{"compound": "intermetallic Rh4PdZn5", "space_group": "P4/mmm, no. 123", "method": "DFT-r2SCAN", "B_0 [GPa]": 188}
{"compound": "Sc2TiMnSi2 (scandium titanium manganese silicide)", "space_group": "P-4m2, no. 115", "method": "DFT-r2SCAN", "B_0 [GPa]": 99}
{"compound": "intermetallic Sr2NiRh3Ga4", "space_group": "P-4m2, no. 115", "method": "DFT-r2SCAN", "B_0 [GPa]": 102}
{"compound": "intermetallic Ta2Co2Ir", "space_group": "P4/mbm, no. 127", "method": "DFT-r2SCAN", "B_0 [GPa]": 260}
{"compound": "intermetallic CaFe3Al9", "space_group": "C2/m, no. 12", "method": "DFT-r2SCAN", "B_0 [GPa]": 102}
{"compound": "Cd3Te2Se", "space_group": "Cc, no. 9", "method": "r2SCAN+rVV10", "B_0 [GPa]": 46}
{"compound": "CaAuF4", "space_group": "I4/mcm", "method": "DFT-r2SCAN", "B_0 [GPa]": 82}
{"compound": "NiCuSb (nickel copper antimonide)", "space_group": "F-43m, no. 216", "method": "DFT-r2SCAN", "B_0 [GPa]": 126}
{"compound": "Ag2CuGeTe4", "space_group": "I-4, no. 82", "method": "r2SCAN+rVV10", "B_0 [GPa]": 53}
{"compound": "Y2RhIr4Ge3 (yttrium rhodium iridium germanide)", "space_group": "P-4m2, no. 115", "method": "DFT-r2SCAN", "B_0 [GPa]": 184}
{"compound": "Hf6N5 (hafnium nitride)", "space_group": "C2/m, no. 12", "method": "DFT-r2SCAN", "B_0 [GPa]": 250}
{"compound": "MnO2 (manganese dioxide)", "space_group": "P4_2/m, no. 84", "method": "r2SCAN+U", "B_0 [GPa]": 96, "experiment": "MnO2 (pyrolusite, P42/mnm): bulk modulus = 260 GPa (isothermal)"}
{"compound": "NiPt3O6", "space_group": "Cmmm", "method": "r2SCAN+U", "B_0 [GPa]": 222}
{"compound": "intermetallic CoRh5Ir2", "space_group": "I4/mmm, no. 139", "method": "DFT-r2SCAN", "B_0 [GPa]": 286}
{"compound": "CaAlIrO6 (calcium aluminum iridium oxide)", "space_group": "P-31c, no. 163", "method": "DFT-r2SCAN", "B_0 [GPa]": 115}
{"compound": "intermetallic RhPd2Cu9", "space_group": "P4/mmm, no. 123", "method": "DFT-r2SCAN", "B_0 [GPa]": 175}